Computed values

r²SCAN gives La8In3 (C2/m, No. 12) a plasma frequency of 1.99 eV, a rms Fermi velocity of 2.23 ×10⁵ m/s, a resistivity times mean free path of 29.6 ×10⁻¹⁶ Ω m², a lowest plasma frequency of 1.68 eV, a highest plasma frequency of 2.25 eV and a resistivity times mean free path along best axis of 22.9 ×10⁻¹⁶ Ω m². r²SCAN predicts that Pd6AgZn (C2/m, No. 12) has a plasma frequency of 4.51 eV, a rms Fermi velocity of 3.69 ×10⁵ m/s, a resistivity times mean free path of 12.2 ×10⁻¹⁶ Ω m², a lowest plasma frequency of 3.83 eV, a highest plasma frequency of 4.87 eV and a resistivity times mean free path along best axis of 10.3 ×10⁻¹⁶ Ω m².